First-principles data

Crystal, Space group, System, Theory, C_Q(¹¹⁵In) [MHz], Atomic spin population (Voronoi partitioning) [electrons]
InGaZnO4, P2/m, "Hf on In's site next to interstitial O, Ga and Zn ordered in rows, charge +2, spin 1/2, on the In site with 6 O at a mean 2.19 Å, about Cs symmetry, nucleus: In with 6 O at 2.16 to 2.24 Å, 4.76 Å from the atom with the most spin", r²SCAN on HSE06 geometries, 177, 0.000
bixbyite In2O3, -, "F–F defect pair (F_{i}–F_{O}), charge +1, spin 1/2, about C1 symmetry, nucleus: In with 6 O at 2.11 to 2.21 Å, 4.52 Å from the atom with the most spin", r²SCAN on HSE06 geometries, -120, 0.000